Computed values

tetragonal ZrRuIrSi2 (I-4m2) by DFT-r2SCAN -> c-axis resistivity scaling figure of merit (ρ0λ) 10.88 10⁻¹⁶ Ω m²